formula; symmetry; system; method; remark; result; measured
A15 Cr3Si; -; (001) biaxial strain, ε = +3%; DFT (r2SCAN); -; "density 6.548 g/cm³; mean distance to the nearest neighbour 2.320 Å; shortest distance from Cr to its first shell of neighbours 2.200 Å; longest distance from Cr to its first shell of neighbours 2.802 Å; strain normal to the (001) plane -1.627 %"; unstrained Cr3Si (cubic, Pm-3n): density = 6.4 g/cm³ (298 K)
Mg4La4CdHg3In4; P-43m; -; hybrid DFT (HSE06); -; lowest optical phonon at the zone centre (negative if imaginary) 30.63 cm⁻¹; -
Mg3Sc4Al; P4/mmm, #123; -; hybrid DFT (HSE06); -; lowest optical phonon at the zone centre (negative if imaginary) 103.2 cm⁻¹; -
Ni3S4; R-3m, #166; -; r2SCAN+rVV10; -; density of states within about 0.2 eV of the Fermi level 0.368 states/eV per atom; -
C6FI2N3O6; C2, #5; ε_[001] = +2%, uniaxial; r2SCAN+D3(BJ); -; "energy relative to the unstrained cell 0.176 meV/atom; uniaxial stress, positive in tension 0.166 GPa"; -
ScBiS; P4/nmm; -; optPBE-vdW; doubtful: the k-mesh, or the interpolation on it, may be too coarse; density of states within about 0.2 eV of the Fermi level 0.128 states/eV per atom; -
C12H14Ru; P212121; at 4.5 GPa; rVV10; -; calculated band gap 2.7 eV; -
SrLa2SnO6; R-3, #148; -; MACE-MPA-0 (machine-learned potential); -; volume 16 Å³/atom; -
Ag8CuIn3; P3m1, #156; -; MS-B86bl; -; formation energy 0.1 eV/atom; -
Cs2SrCdSb2; P-4m2, #115; -; hybrid DFT (HSE06); -; "density 4.673 g/cm³; mean distance to the nearest neighbour 3.452 Å; lattice constant a 5.272 Å; lattice constant c 9.070 Å; mean distance from the Cs site to its 9 nearest neighbours 4.078 Å"; -
Ti3TaRu3Co; P4mm, #99; -; MACE-MPA-0 (machine-learned potential); -; volume 15 Å³/atom; -
GeSi13; Cm, #8; ε_[010] = -0.8%, uniaxial; PET-OMAD-S (machine-learned potential); -; volume 20 Å³/atom; -